First-principles data

ordered Hf0.5Zr0.5O2 (Pc, monoclinic), C–C defect pair (C_{O}–C_{O}), polar orthorhombic phase, Hf and Zr in alternate (001) planes, charge -1, spin 1/2, on the O site with 2 Hf and 2 Zr at a mean 2.19 Å and the O site with 2 Hf and 2 Zr at a mean 2.19 Å, about C1 symmetry, nucleus: Hf with 6 O at 2.04 to 2.42 Å and 1 C at 2.56 Å, 2.56 Å from the atom with the most spin; DD-PBE0 on HSE06 geometries (remark: this charge is never the stable one); Voronoi spin population of the atom 0.056 electrons
SiCl3OH* → SiCl3* + OH* on silicon-terminated tetragonal WSi2(112) with 12.9 preadsorbed O/nm², 1.24 nm² cell; r2SCAN+rVV10//rev-vdW-DF2 (remark: not checked against measurements; the surface itself rearranges; it may split as it lands; the layer rearranges into a higher form than its reference, and a lower one may exist; may include a further rebuilding of the surface); reaction energy at infinite separation of the adsorbed species -0.29 eV
the reaction AlH3(N(CH3)3)* → AlH2(N(CH3)3)* + H* on Al/Sc-terminated Al3Sc(111) precovered with 3.4 N(CH3)2 per nm², 1.16 nm² cell; RPBE//rev-vdW-DF2 (remark: the layer rearranges into a higher form than its reference, and a lower one may exist; an adsorbed state may be short-lived; the reactant is unbound in this method, so this means little); activation barrier relative to the adsorbed reactant 0.14 eV
diamond cubic silicon, Pt–Se defect pair (Pt_{Si}–Se_{Si}), charge +1, spin 1/2, about C1 symmetry, nucleus: Si with 4 Si at 2.35 to 2.36 Å, 5.97 Å from the atom with the most spin; HSE (remark: sensitive to the k-mesh); Voronoi spin population of the atom 0.028 electrons; atomic s spin population ρs (PAW sphere) 0.003 electrons; p-orbital spin population in the atom's PAW sphere 0.011 electrons; d-orbital spin population in the atom's PAW sphere 0.001 electrons
Al(acac)(CH3)2* → Al(acac)(CH3)* + CH3* on Mo(321), acac: acetylacetonate; harmonic transition-state theory on optB88-vdW//rev-vdW-DF2 (remark: the same calculation in rev-vdW-DF2 missed its lab check on barriers); log10(kf/s⁻¹) at 200 °C 12.2; log10(kf/s⁻¹) at 300 °C 12.4; log10(kf/s⁻¹) at 400 °C 12.6; log10 of the site-normalized backward rate constant in s⁻¹ at unit coverages, 300 °C 8.0
P_S defect in freestanding single-layer 2H-MoS2 at +4% biaxial strain; rev-vdW-DF2 (remark: such values missed their lab check); (0/-) level relative to the valence band maximum 0.45 eV; (0/-) level's depth below the conduction band minimum 0.45 eV; ε(0/-1) − E_vac -5.49 eV
4H-silicon carbide, pair made of a C antisite on the Si site and a vanadium substitutional on Si, 4H polytype, charge -1, spin 1, on the quasi-cubic site of Si and the quasi-cubic site of Si, about C1 symmetry, nucleus: C with 4 C at 1.61 to 1.68 Å, part of the defect, 3.06 Å from the atom with the most spin; r2SCAN on HSE06 geometries (remark: in a test radical the isotropic part was over 25% off the all-electron value); A_iso(¹³C) 23.1 MHz; dipolar part of the ¹³C hyperfine interaction, (A∥ − A_iso)/2 1.13 MHz
N2O* → NO* + N* step on the (0001) facet of Ru precovered with 0.6 p-cymene per nm², 1.59 nm² cell, cymene: p-cymene; harmonic transition-state theory on RPBE//rev-vdW-DF2 (remark: any barrier to entering the layer is left out); log10 of the reactive uptake coefficient at 300 °C, excluding site blocking by the layer -2.2
isolated Zn adatom at the B-type step (triangular microfacet) on Hf(0001); transition-state theory on r2SCAN+rVV10 with PBEsol's prefactor (remark: this method missed its lab check on barriers; the slab's magnetism may be an artefact); interlayer mass-transport rate per path, hopping mechanism, downward, at 25 °C 1.7 s⁻¹; interlayer mass-transport rate per path, hopping mechanism, downward, at 100 °C 490 s⁻¹; interlayer mass-transport rate per path, hopping mechanism, downward, at 250 °C 310000 s⁻¹; interlayer mass-transport rate per path, hopping mechanism, downward, at 400 °C 1.1e+07 s⁻¹
C-type yttrium oxide, V_{O}-mediated C_{O} diffusion, path: the lowest for long-range travel, charge -2; HSE (remark: not checked against measurements); migration energy 2.36 eV
indium zinc oxide (amorphous, 5 In per 1 Zn), O atom (neighbours Zn at 2.08 Å (which has 4 O), In at 2.18 Å (5 O), In at 2.20 Å (6 O), In at 2.35 Å (6 O)), defect-free, quenched sample 2, 1 eV broadening, energy scale calibrated to ZnO's measured peak; LAK with a full core hole on r2SCAN geometries (remark: such values missed their lab check; a learned potential made the glass); E_onset (O K-edge, σ = 0.25 Mb) 531.04 eV; normalized first moment of the O K-edge XAS spectrum over 528–548 eV 538.19 eV; oxygen K-edge absorption peak energy (1st of 2 peaks) 533.0 eV; energy position of oxygen K-edge XANES peak 2 of 2 537.7 eV
α-cristobalite SiO2(101) surface with 4.9 single silanol groups per nm², band of the bend of OH bonded to Si (mixed with the rock of CH3 bonded to N; antisymmetric N-C stretch of CH3 bonded to N; the higher in wavenumber of 2 such; one mode per cell) at the reacting site after the step O-SiMe3* + ZrCp(NMe2)3 → O-Zr(C5H5)(NMe2)2* + SiMe3(NMe2) (earlier: SiMe3(NMe2) binds at O-H and loses NMe2 as HNMe2), 1.6 nm² cell; rev-vdW-DF2 (remark: such values missed their lab check in r2SCAN+rVV10; the product may have lower forms); harmonic normal-mode frequency 1182 cm^-1
fluorinated monoclinic HfO2(001), with 7.6 bridging F per nm², surface Hf atom (bonded to 4 O, 2 F and H, and to C of the adsorbate; 1.0 Å below the adsorbate-free surface's top heavy atom) beside intact adsorbed ZnEt2, coverage 0.95 per nm²; r2SCAN on r2SCAN+rVV10 geometries (remark: one of several forms of this termination; the surface is metastable, as it has a lower form); ground-state q_Bader(Hf) 2.64 e; Bader charge on Hf in the core-hole state, including the charge of the hole 2.73 e
cleavage of the W–O bond by H2O2 (O–O bond retained) in water for the WO2(OH)-OWO2OH cluster model of WO3, 3 further explicit waters, etchant at 1 mol/L, a path on which the metal first binds the new group; PBE0-D3(BJ)/SMD//B3LYP-D4 (remark: this method missed its lab check; includes the metal's uptake of water; the metal may hold too few waters; forms with a further bridge, which can be much lower, were left out); Gibbs energy ΔG at 25 °C of the third intermediate referenced to the separated reactants (uncleaved bond, new ligand other than water at the metal centre) -40.2 kJ mol⁻¹; free energy of the H-transfer transition state TS4 relative to the isolated reactants at 25 °C 6.6 kJ mol⁻¹; free energy of the fourth intermediate referenced to the isolated reactants, bond still whole with a new group other than water on the metal, T = 25 °C -21.1 kJ mol⁻¹; Gibbs free energy at 25 °C of the fifth transition structure (breaking W–O bond) referenced to the infinitely separated reactants -6.2 kJ mol⁻¹; Gibbs free energy change from the separated reactants to the product complex at 25 °C -17.5 kJ mol⁻¹
bare GaAs(110) surface, O atom (bonded to H and O) of intact adsorbed H2O2, coverage 0.74 per nm²; HSE06 ΔSCF on r2SCAN+rVV10 geometries (remark: its lab check passed, but had no case like this; at best metastable, as a reacted form is lower; less sure, as electrons probably drifted into a level that the hole pulls down); O 1s binding energy (referenced to the vacuum level of the adsorbate-free surface, calibrated to one measured line) 538.09 eV
clean W(110), C atom (in C8H21N2Si; bonded to 2 H, N and C; C-N 1.49 Å, C-C 1.51 Å) of reacted SiH2(NEt2)2 (split into C8H21N2Si (on W) and H (on W)), coverage 0.67 per nm²; PBEsol ΔSCF on r2SCAN+rVV10 geometries (remark: its lab check passed, but had no case like this; other products may be lower); C 1s binding energy (referenced to the Fermi level, calibrated to one measured line) 285.88 eV
rhombohedral barium titanate, Ir substitutional on Ti (Ir_{Ti}); HSE; minimum Ir–O interatomic distance in charge state +1 1.87 angstrom; off-centre displacement of the Ir atom at charge +1 0.18 angstrom; minimum Ir–O interatomic distance in charge state 0 1.97 angstrom; off-centre displacement of the Ir atom at charge 0 0.18 angstrom; minimum Ir–O interatomic distance in charge state -1 2.07 angstrom; off-centre displacement of the Ir atom at charge -1 0.17 angstrom
oxygen interstitial (O_i) in the vicinity of the bixbyite In2O3(001)–amorphous Al2O3 interface, 5.0 Å into the amorphous Al2O3 from interface 1, bonded to 2 Al + 1 O at charge 0, bonded to 3 Al at charge -2; HISS (remark: one site in one model; its depth differs with its charge; the same calculation in HSE06 missed its lab check); effective correlation energy U for defect charge q = -1 -1.00 eV
indium gallium oxide (amorphous, 3 In per 1 Ga), O atom (of a hydroxyl; neighbours In at 2.19 Å (which has 6 O), In at 2.24 Å (6 O), In at 2.48 Å (6 O); H at 0.979 Å; 0.98 Å from the defect) at interstitial H (charge +1; as a hydroxyl; nearest metals In at 2.5 Å, In at 2.7 Å, In at 2.9 Å, In at 3.0 Å and In at 3.1 Å); r2SCAN with half a core hole (remark: such values missed their lab check; a learned potential made the glass); O K-edge NEXAFS onset shift referenced to the same atom without the defect 2.26 eV; shift of the intensity-weighted mean energy of the O K-edge absorption vs. the same atom with the defect absent 1.29 eV
CH3C(CH3)NCHCH* → CH3CCH3* + CHCHN* on Al-terminated NiAl(100); RPBE//rev-vdW-DF2; activation barrier relative to the adsorbed reactant 1.02 eV
SiO2 on Si0.5Ge0.5(001) strained to Si, O atom (bonded to 2 Si at 1.61 Å with an angle of 148°; 3.3 Å from the defect's centre; 0.8 Å into the amorphous SiO2 from the interface) at a Si dangling bond (backed by two Si and one Ge, a model of the Pb1 centre) (charge 0; spin moment 1 μB; 1.0 Å into the Si0.5Ge0.5 from the interface) in a stack; HSE06 ΔSCF (remark: atoms' shifts narrowly missed their lab check; one small model of the interface; the alloy is an ordered stand-in; the mean of any spin-split line); change in the same atom's O 1s binding energy on introducing the defect -0.05 eV
cubic Sc2O3 (Ia-3), vacancy of Sc, on the Sc site with 6 O neighbours at a mean 2.12 Å, net spin 0 μB at charge -1 and 1 μB at charge -2, in a metastable form at charge -2; r²SCAN (remark: one charge is never the lowest (negative U); from an extrapolated curve; such values missed their lab check); relaxation energy in charge state -1, from the equilibrium geometry of charge state -2 1.22 eV
wurtzite aluminum nitride (P6_3mc, hexagonal), Zn–vacancy defect pair (Zn_{Al}–V_{N}), net spin 1 μB at charge +1 and 0 μB at charge 0; HSE (remark: such barriers missed their lab check, and real ones can be far lower); classical electron capture barrier at charge +1 from the configuration coordinate diagram 2.10 eV; nonradiative electron capture barrier in the Marcus approximation, charge state +1 before capture 2.07 eV; classical activation energy for hole capture at charge 0, from the CC diagram 0.06 eV; non-radiative hole-capture barrier by Marcus theory, starting from charge state 0 0.03 eV
ordered In0.25Al0.75As (P-43m, cubic), Si substitutional on Al (Si_{Al}), an ordered alloy, with the pure elements as reservoirs; r2SCAN with HSE06 band edges (remark: not checked against measurements); formation energy for EF in the middle of the band gap 1.49 eV; favoured charge state with the Fermi energy at the middle of the band gap 1 e